Q: What does DD-PBE0 on HSE06 geometries give for a nearest-neighbor N_O–Vac_In pair in bixbyite In2O3 (Ia-3) (charge 0, spin 1, on the In site with 6 O at a mean 2.19 Å, about C1 symmetry, nucleus: In with 5 O at 2.10 to 2.20 Å and 1 N at 2.54 Å, 2.54 Å from the atom with the most spin)?
A: The quadrupole coupling eQVzz/h of ¹¹⁵In is 271 MHz and the net spin on the atom (in its Voronoi cell) is 0.028 electrons.